First-principles data

When ilmenite-type NiMnO$_3$ is calculated with derived from harmonic phonons (r²SCAN+U, with PBE+U's Born charges), the harmonic heat capacity per volume at 298 K by r2SCAN+U is 3.13 MJ/(m³·K).
We ran derived from harmonic phonons (r²SCAN+U, with PBEsol+U's Born charges) on Li$_4$Ni$_3$Ti$_2$O$_9$ (C2/m, monoclinic) and found that its harmonic heat capacity per volume at 298 K by r2SCAN+U is 3.59 MJ/(m³·K).
We ran derived from harmonic phonons (r²SCAN+U, with PBEsol+U's Born charges) on Li$_6$NiCo$_2$O$_6$F$_3$ (P$\bar{1}$, triclinic) and found that its harmonic heat capacity per volume at 298 K by r2SCAN+U is 3.83 MJ/(m³·K).
When Li2NiTiO4 (P2/c) is calculated with derived from harmonic phonons (r²SCAN+U, with PBEsol+U's Born charges), the harmonic heat capacity per volume at 298 K by r2SCAN+U is 3.53 MJ/(m³·K).
We ran derived from harmonic phonons (r²SCAN+U, with PBE+U's Born charges) on MgCrF$_6$ (R$\bar{3}$, rhombohedral) and found that its harmonic heat capacity per volume at 298 K by r2SCAN+U is 2.75 MJ/(m³·K).
When Li$_2$Ni$_2$TiO$_5$ (P$\bar{1}$, triclinic) is calculated with derived from harmonic phonons (r²SCAN+U, with PBEsol+U's Born charges), the harmonic heat capacity per volume at 298 K by r2SCAN+U is 3.56 MJ/(m³·K).
We ran r²SCAN+U on quadruple perovskite CaCu3Mn4O12 (Im-3) and found that its harmonic heat capacity per volume at 298 K by r2SCAN+U is 3.30 MJ/(m³·K).
When AlTiO3 (Pnma) is calculated with r²SCAN+U, the harmonic heat capacity per volume at 298 K by r2SCAN+U is 3.20 MJ/(m³·K).
When Li$_2$VO(P$_2$O$_7$) (P2$_1$/c, monoclinic) is calculated with derived from harmonic phonons (r²SCAN+U, with PBEsol+U's Born charges), the harmonic heat capacity per volume at 298 K by r2SCAN+U is 2.49 MJ/(m³·K).
When Na5Cr(PO4)2F2 (P-3) is calculated with derived from harmonic phonons (r²SCAN+U, with PBEsol+U's Born charges), the harmonic heat capacity per volume at 298 K by r2SCAN+U is 2.58 MJ/(m³·K).